1T-platinum ditelluride, Zr-on-Pt substitution, 1 in 9 by DFT-PBEsol → substitution energy -0.1 eV